Ge(100) (2×1) dimer surface, one SH and one H per dimer, SH on the same-side atom of successive dimers, reaction S-H* + MoO2Cl2 → S-MoO2Cl* + HCl (first ligand exchange), slab model with a 1.28 nm² lateral cell by r2SCAN+rVV10 (remark: not checked against measurements) → adsorption energy before reaction (negative if bound) -0.65 eV, reaction energy (from the separated reactants to the separated products) -0.10 eV, reaction energy (from the separated reactants to the separated products, at the best site found) -0.16 eV, reaction energy (from the separated reactants to the adsorbed products, before desorption) -0.19 eV, desorption energy of the gaseous product 0.10 eV
amorphous Si3N4 with 4.3 NH2 and 4.3 NH per nm², etch step (*N)3SiF + H2O(g) → (*N)2SiF(OH) + *NH (H2O breaking the Si-N back bond), at a site where one Si atom starts bonded to F at 1.59, N at 1.73, N at 1.76, N at 1.78 Å, 1.16 nm² cell by ωB97M-V//r2SCAN+rVV10 (remark: not checked against measurements; one patch of a glass that a learned potential made; one site of one small amorphous model; the surface is metastable, as it has a lower form) → adsorption energy before reaction (negative if bound) -0.60 eV
Si(110) with a single hydrogen atom chemisorbed on each first-layer silicon atom, etch step H2O2(g) → H2O (near the surface, with no covalent bond to it) + O (on the site's own Si and its neighbour Si), with the surface's Si-Si parted (the first reaction of H2O2 near the Si-Si back bond of (*Si)(*SiH)2Si(OH)), simulation box with 1.25 nm² in-plane area by rev-vdW-DF2//r2SCAN+rVV10 (remark: not checked against measurements) → adsorption energy before reaction (negative if bound) -0.38 eV, reaction energy (from the separated reactants to the product) -4.93 eV
α-cristobalite SiO2(101) with an F coverage of 4.9 nm⁻², ligand transfer F* + AlCl(CH3)2 → CH3* + AlFCl(CH3), which hands CH3 to a top Si atom (originally bonded to 3 O and 1 F), periodic surface cell, 1.63 nm² in area by HSE06-D3(BJ)//r2SCAN+rVV10 (remark: not checked against measurements) → adsorption energy before reaction (negative if bound) -0.59 eV, reaction energy (from the separated reactants to the separated products) -0.61 eV, reaction energy (from the separated reactants to the adsorbed products, before desorption) -1.28 eV, desorption energy of the gaseous product 0.67 eV
H-terminated Si(001)-(2×1) apart from the reaction site, with one subsurface Ge atom directly below the reaction site, reaction Ge2H6(g) → GeH3* + GeH3* (dissociative adsorption) at the two atoms of one dimer (bare Si and bare Si), slab model with a 2.36 nm² lateral cell by HSE06-D3(BJ)//r2SCAN+rVV10 (remark: not checked against measurements) → adsorption energy before reaction (negative if bound) -0.69 eV, reaction energy (from the separated reactants to the product) -2.87 eV
clean Si(001)-2×1, reaction PH3(g) → PH2* + H* (dissociative adsorption; PH2 goes to the Si atom and H to the C atom) at the two atoms of one dimer (bare Si and bare C), 2.36 nm² cell by HSE06-D3(BJ)//r2SCAN+rVV10 (remark: not checked against measurements; the adsorbed state is at another site) → adsorption energy before reaction (negative if bound) -1.41 eV
H-covered Ge(001)-2×1, reaction PH3(g) + H* → PH2* + H2(g) (exchange with a surface group; the two bonds swap partners) at a surface Sn atom next to Ge, slab model with a 2.56 nm² lateral cell by r2SCAN+rVV10 (remark: not checked against measurements) → adsorption energy before reaction (negative if bound) -0.19 eV, reaction energy (from the separated reactants to the separated products) -0.43 eV, reaction energy (from the separated reactants to the adsorbed products, before desorption) -0.48 eV, desorption energy of the gaseous product 0.04 eV
bare WC(0001), ending in W, etch step HF(g) → F (on 1 W) + H (on 3 W) (HF breaking its H-F bond), periodic surface cell, 0.88 nm² in area by rev-vdW-DF2//r2SCAN+rVV10 (remark: not checked against measurements) → adsorption energy before reaction (negative if bound) -0.36 eV, reaction energy (from the separated reactants to the product) -1.90 eV